Simulation summary

1. HfMo3O8 (P63mc), compare: mixture: LDA calculated Kohn–Sham gap in the local-density approximation (LDA) 1.06 eV